Simulation summary

According to DFT-PBE, W2CoNi (Pmmm, No. 47) has a softest optical mode frequency at q = 0 (negative if unstable) of 81.48 cm⁻¹.
According to DFT-PBEsol, In3P2Sb (I-4m2, No. 119) has a softest optical mode frequency at q = 0 (negative if unstable) of 40.26 cm⁻¹.